First-principles data

Task: estimate the DFT-r2SCAN result for VO (C2/m).
Answer: volumetric mass density 5.46 g/cm^3, energy above the lowest-energy combination of other phases 31 meV/atom, atomisation energy per atom 5.99 eV atom⁻¹ and N(E_F) 0.68 per eV per atom
Measurements on VO (Fm-3m) find a density of 5.758 g/cm³ and a cohesive energy of 1195 kJ/mol (heats of formation).